{"formula": "Co3CuAl4", "sg": "P4/mmm", "xc": "mBEEF", "DOS within ~0.2 eV of E_F [states/eV per atom]": 0.358}
{"formula": "Rh4PdSi2", "sg": "R-3m", "xc": "r2SCAN meta-GGA", "DOS within ~0.2 eV of E_F [states/eV per atom]": 0.536, "shear modulus (VRH average) [GPa]": 46.93, "E_Hill [GPa]": 130.4, "C11 [GPa]": 298.4, "C12 [GPa]": 241.8, "C13 [GPa]": 173.3}
{"formula": "Sc2TaFe2", "sg": "Cmmm", "xc": "DFT (PBEsol)", "DOS within ~0.2 eV of E_F [states/eV per atom]": 0.635}
{"formula": "GeSe", "sg": "Pm-3m", "xc": "SCAN+rVV10", "DOS within ~0.2 eV of E_F [states/eV per atom]": 0.561, "⟨v_F⟩ [10⁵ m/s]": 7.924}